DFT results

TaSi2 (space group P6222), randomly placed Si vacancies, 3.2 per 100 lattice sites, or 5% of the Si sites
functional: PBEsol
root-mean-square displacement of atoms from their ideal lattice positions: 0.05 Å
largest principal strain against the perfect crystal at equal volume (in any cell, uncertain by up to 2 points): 0.2 %